DFT results

a 2-atom Ru cluster on α-cristobalite SiO2(101) with 4.9 Cl per nm², lowest form found, unreacted with the surface by HSE06+D3(BJ)//r2SCAN+rVV10 (remark: the same calculation in r2SCAN+rVV10 missed its lab check; rests on an intact structure that is metastable against reacting with the surface; the flat form may be barely stable, or a saddle; its magnetic state differs between methods) -> binding energy per atom relative to free atoms (positive = bound) 1.40 eV